At the HSE06 level, an H atom in an interstitial position near the boundary between nitrided SiO₂ and 4H-SiC polar faces (1.0 Å into the 4H-SiC from interface 1, the Si face, (0001), of 4H-SiC against nitrided SiO2, bonded to 1 C + 1 Si at charge +1, bonded to 2 Si at charge -1) (remark: one site in one model; its depth differs with its charge; this method missed its lab check) shows an E_t − E_v (+1/-1), 4H-SiC of 1.96 eV, a +1/-1 transition level below the CBM of 4H-SiC of 1.17 eV, a trap energy E_T − E_V for the +1/-1 transition, with respect to the a-SiO₂ valence band of 4.51 eV and a thermodynamic transition level (+1/-1), energy below the conduction band minimum of amorphous SiO₂ of 2.96 eV.